Computed values

non-crystalline In–Ga–Zn oxide with [In]:[Ga]:[Zn] = 4:2:3, O atom (bonded to 1 In, 1 Ga and 1 Zn; to 2 In and 1 Ga without the defect; 2.48 Å from the defect) at interstitial H (charge -1; as H on metal; nearest metals In at 1.8 Å, In at 2.0 Å, Ga at 2.8 Å, Zn at 3.3 Å and Zn at 3.4 Å)
functional: LAK on r²SCAN geometries
remark: such values missed their lab check; a learned potential made the glass; usually not the lowest form at this charge; includes a lasting rearrangement of the glass
quadrupole coupling C_Q of ¹⁷O: 4.20 MHz